DFT results

According to r2SCAN+rVV10, the reaction AsH3(g) + Cl* → AsH2* + HCl(g) (exchange with a surface group; the two bonds swap partners) at a surface Ge atom next to Si on Cl-covered Si(001)-2×1 (2.36 nm² cell) has a zero-point energy correction to the activation barrier from the adsorbed state of -0.03 eV, a zero-point energy correction to the transition-state energy relative to the separated reactants of -0.01 eV, a ZPE contribution to the adsorption energy of the intact reactant of 0.02 eV and a ZPE contribution to ΔE_rxn (separated products relative to separated reactants) of -0.01 eV.
According to r2SCAN+rVV10, the etch step (*Si)SiH2F + H2O(g) → *SiH + SiH2F(OH)(g) (H2O breaking the last Si-Si back bond) on H-covered Si(111) with one adatom bound to each topmost Si (1.15 nm² slab model) has a ZPE correction to the activation energy from the adsorbed state of -0.05 eV, a ZPE correction to the transition-state energy relative to the separated reactants of 0.01 eV, a change in zero-point energy upon adsorption, before reaction of 0.05 eV and a ΔE_ZPE (separated reactants → separated products) of 0.01 eV.
According to r2SCAN+rVV10, the etch step (*O)3Si(OH) + H3PO4(g) → (*O)2Si(OH)(OPO(OH)2) + *OH (H3PO4 breaking the Si-O back bond) on low-cristobalite SiO2(101) carrying 4.9 single silanol (≡Si–OH) sites per nm² (1.63 nm² slab model) has a ZPE correction to the activation energy from the adsorbed state of -0.01 eV, a ZPE correction to the transition-state energy relative to the separated reactants of 0.06 eV, a change in zero-point energy upon adsorption, before reaction of 0.07 eV and a ΔE_ZPE for forming the product from the separated reactants of 0.07 eV.